DFT results

(0001)-oriented wurtzite Al0.67Sc0.33N between shorted (110)-oriented molybdenum electrodes, 8 cation planes thick, ordered alloy with zigzag chains of the rarer cation, at -2% biaxial strain, bcc Mo strained to fit the film, abrupt single-domain model, at the interface that the polarization points away from / r2SCAN+rVV10 (remark: not checked against measurements; the electrode is strained by up to 6.3%) / areal density of contacts from the film's Sc to the electrode's Mo: 16.3 per nm² / shortest length of contacts from the film's Sc to the electrode's Mo: 2.76 Å / mean length of contacts from the film's Sc to the electrode's Mo: 3.30 Å